According to GGA-PBEsol, rhombohedral NaSbSe2 in R-3m, #166 has a volume per atom of 25 Å³/atom.

According to PET-OMAD-S (machine-learned potential), In3GaAl2N6 in P3m1 has a K_0 of 156 GPa.

At the GGA-PBE level, InScO3 in R3c shows an average electron effective mass of 0.39 m_e.

According to SevenNet-0 (machine-learned potential), BSbO4 in I41/amd has a minimum optical phonon frequency ω_min at the Γ point (imaginary modes negative) of 166.1 cm^-1.

At the CHGNet 0.3.0 (machine-learned potential) level, monoclinic AlB7N8 in Cm, #8 shows a volume per atom of 6 Å³/atom.

At the GGA-PBE level, monoclinic Sc2GaAl3N6 in C2/m, #12 shows a theoretical E_gap of 1.8 eV.

According to PBE+D3(BJ), hexagonal PtSSe in P-6m2, #187 has a ρ of 9.063 g/cm3, a mean nearest-neighbour (NN) spacing of 2.504 Å, a cell length a of 3.484 Å, a lattice parameter c of 10.67 Å and an average Pt-site bond length (6 nearest neighbors) of 2.504 Å.

At the PET-OMat-S (machine-learned potential) level, trigonal Hg2SnS3 in P-3m1, #164 shows a K_0 of 60 GPa.

According to DFT-LDA, Bi2TeSe in P3m1 (remark: doubtful: the gap is so narrow that the bands may be crossed or inverted) has a theoretical minimum direct band gap of 0.141 eV.

At the r²SCAN level, tetragonal CuMgS2 in P-4m2, #115 (remark: doubtful: it includes the strain energy of another functional's geometry) shows a heat of formation of -0.8 eV per atom.

According to rev-vdW-DF2, PbHgSSe in P63mc has a heat of formation of -0.3 eV per atom.

According to B3LYP, trigonal Cs2MnNiI6 in P-3m1, #164 has a maximum atom-resolved spin moment of 4.452 Bohr magnetons.

According to GGA-PBE, trigonal TaNb4CN4 in P3m1, #156 has a cell length a of 2.977 Å, a lattice parameter c of 14.40 Å, a ρ of 9.328 g/cm3, a mean nearest-neighbour (NN) spacing of 2.227 Å, a shortest Ta–neighbor distance in the first coordination shell of 2.215 Å and a longest Ta–X distance (X = first-shell neighbor) of 2.242 Å.

At the PBEsol+SOC level, rhombohedral AuIn in R-3m, #166 shows a density of states within about 0.2 eV of the Fermi energy of 0.360 states/eV per atom.

According to rVV10, Ga4TeSeS2 in P3m1 (+1.5% biaxial strain in the (0001) plane) has a ΔE vs. the undeformed cell of 3.396 meV atom⁻¹ and a mean in-plane normal stress in the tension-positive convention of 1.386 GPa.

According to GGA-PBE, trigonal AlSc2N3 in P-3m1, #164 has a K_0 of 211 GPa.

At the GGA-PBE level, B2 AuTi in Pm-3m shows a magnetic moment per atom of 0.5 μ_B/atom.

According to SevenNet-0 (machine-learned potential), trigonal Mn3S2Te in P3m1, #156 (remark: not the ground state; without LO-TO splitting) has a highest phonon wavenumber at q = 0 (without LO–TO splitting) of 290 cm^-1.

At the GGA-PBEsol level, monoclinic Y2ScGaN4 in P2/m, #10 shows an average electron effective mass of 0.20 m_e.

According to DFT-LDA, trigonal TaHfCN in P3m1, #156 has a density of states within about 0.2 eV of the Fermi energy of 0.649 states/eV per atom and an average v_F of 3.273 10⁵ m/s.

At the HSE06@PBE level, tetragonal SrAl2ZrO6 in P4/mmm, #123 (under 6 GPa) shows a theoretical minimum direct band gap of 4.341 eV.

At the GGA-PBE level, orthorhombic lead zirconate titanate 50/50 in Pmm2, #25 shows a volume per atom of 14 Å³/atom.

According to PBE+U, monoclinic Zn3InMnO6 in Cm, #8 has a maximum atom-resolved spin moment of 3.790 Bohr magnetons.

According to DFT-LDA, orthorhombic TiMoP in Pmn21, #31 (ε_biax = -1.2% in the (001) plane) has a density of states within about 0.4 eV of the Fermi energy of 0.577 states/eV per atom.